Simulation summary

crystal & symmetry & case & functional & remark & substitution energy [eV] \\
\hline
chalcopyrite ZnGeP$_{2}$ & I$\bar{4}$2d & rhodium substitutional on germanium (Rh$_{\mathrm{Ge}}$), 1 in 10 & rVV10 & doubtful: it includes the strain energy of another functional's geometry & 0.69 \\
Bi12SnO20 & I23 & P substituting for O (3-fold site), 1 in 20 & PBEsol & - & 4.35 \\